With r2SCAN+rVV10, we obtain for the neutral Co vacancy (V_Co) in Co2P (I4/mmm) (+1.5% biaxial (001) strain, 24-atom supercell, Co-rich conditions) an E_f of 1.40 eV.
Calculations on a neutral Fe-on-Co antisite defect (Fe_Co) (6-fold site) in Co3Fe3O8 (R-3m) (28-atom supercell, referenced to the pure elements) with PW91 (remark: doubtful: it includes the strain energy of another functional's geometry) yield an E_f of -0.23 eV.
Calculations on a neutral As vacancy (next to 4 Ga) in Ga5AlAs6 (C222) (24-atom cell, from the pure elements) with MACE-MPA-0+D3(BJ) (machine-learned potential) yield an E_f of 2.80 eV.
Calculations on a neutral H interstitial in TlInTe5 (I-4) (28-atom cell, from the pure elements) with MACE-MPA-0 (machine-learned potential) yield an E_f of 0.40 eV.
Calculations on a neutral Te vacancy (site 2 of 3) in a sheet of GeSc2SeTe3 (28-atom cell, from the pure elements) with DFT (PBEsol) yield an E_f of 3.45 eV.
Calculations on a neutral Sb vacancy in Pb4Ti2Sb2O13 (Imm2) (42-atom cell, from the pure elements) with AM05 (remark: doubtful: it includes the strain energy of another functional's geometry) yield an E_f of 9.85 eV.
Calculations on the neutral Ga vacancy (V_Ga) (site 2 of 4) in AlGa4InN6 (P3m1) (36-atom supercell, referenced to the pure elements) with PBEsol+D3 (remark: doubtful: it includes the strain energy of another functional's geometry) yield an E_f of 7.51 eV.
Calculations on a neutral Ti-on-Nb antisite in TiNbRu4Al2 (R-3m) (32-atom cell, from the pure elements) with rev-vdW-DF2 (remark: doubtful: it includes the strain energy of another functional's geometry) yield an E_f of -0.44 eV.
Calculations on a neutral Mo-on-Se antisite defect (Mo_Se) in MoTaS3Se (P3m1) (24-atom supercell, referenced to the pure elements) with PET-MAD-S 1.6 (machine-learned potential) (remark: doubtful: it includes the strain energy of another functional's geometry) yield an E_f of 3.92 eV.
Calculations on a neutral Li-on-Nb antisite defect (Li_Nb) in lithium niobite (NbLiO2) (32-atom supercell, referenced to the pure elements) with DFT (LDA) yield an E_f of 2.14 eV.
Calculations on a neutral Te-on-W antisite defect (Te_W) (next to 6 Se) in ordered TaWSe2.5Te1.5 (P3m1) (36-atom supercell, referenced to the pure elements) with PET-OMat-S (machine-learned potential) (remark: doubtful: it includes the strain energy of another functional's geometry) yield an E_f of 4.01 eV.
With vdW-DF-cx, we obtain for a neutral Au vacancy in LiAuO (Cmme) (24-atom cell, from the pure elements) (remark: doubtful: it includes the strain energy of another functional's geometry) an E_f of 0.71 eV.
Calculations on the neutral Ga vacancy (V_Ga) in GaCuBaP2 (I-4m2) (25-atom supercell, referenced to the pure elements) with DFT (PBE) (remark: doubtful: it includes the strain energy of another functional's geometry) yield an E_f of 1.29 eV.
With DFT (PBE), we obtain for the neutral Si vacancy (V_Si) in ordered Ge0.5Si0.5O2 (I-4) (30-atom supercell, referenced to the pure elements) an E_f of 11.72 eV.
With DFT (r2SCAN), we obtain for a neutral In-on-As antisite defect (In_As) (next to 3 Al and 1 In) in ordered In0.6Ga0.2Al0.2As (Cm) (30-atom supercell, referenced to the pure elements) (remark: doubtful) an E_f of 2.97 eV.
Calculations on the neutral O vacancy (V_O) (3-fold site) in alpha-LiBO2 (32-atom supercell, referenced to the pure elements) with DFT (r2SCAN) yield an E_f of 6.30 eV.
With DFT (PBEsol), we obtain for the neutral W vacancy (V_W) in a sheet of WSSe (36-atom supercell, referenced to the pure elements) an E_f of 6.21 eV.
With DFT (PBE), we obtain for the neutral Sb vacancy (V_Sb) in a sheet of InSbTe3 (20-atom supercell, referenced to the pure elements) (remark: doubtful: it includes the strain energy of another functional's geometry) an E_f of 2.00 eV.
Calculations on neutral B at an interstitial site (B_i) in δ-HfN (in the nitrogen-rich limit, using a cell of 32 atoms) with DFT (PBEsol) (remark: doubtful) yield an E_f of 3.89 eV.
With PET-MAD-S 1.6 (machine-learned potential), we obtain for a neutral Cl-on-Br antisite defect (Cl_Br) in ordered AgNaCl1.5Br0.5 (Pmm2) (biaxial ε∥ = +2.4%, (001) plane in the ordered lattice's basis, cell size 32 atoms, μi at pure-element values) an E_f of -0.31 eV.
With DFT (PBEsol), we obtain for a neutral Sb-on-Ga antisite defect (Sb_Ga) in ordered Ga0.2Al0.8Sb (Cm) (50-atom supercell, referenced to the pure elements) an E_f of 1.63 eV.
With DFT (r2SCAN), we obtain for the neutral Ti vacancy (V_Ti) in C54-TiSi2 (+2.4% biaxial (001) strain, 36-atom supercell, Si-rich conditions) (remark: doubtful: it includes the strain energy of another functional's geometry) an E_f of 2.72 eV.
With DFT (PBEsol), we obtain for a neutral H interstitial in wurtzite GaN (P63mc) (36-atom cell, Ga-rich) an E_f of 2.87 eV.
With DFT (r2SCAN), we obtain for a neutral Sb-on-Li antisite in LiSb (P4/mmm) (32-atom cell, Li-rich) (remark: doubtful) an E_f of 3.13 eV.